DFT results

HSE06 run on O vacancy near the interface of SiO2 on the (0001) and (000-1) faces of 4H-SiC, d = 3.1 Å into a-SiO2 from interface 1, 4H-SiC(0001) Si face / a-SiO2 (remark: one site in one model; this method missed its lab check) finished: Et − Ev (+2/0), 4H-SiC = 0.63 eV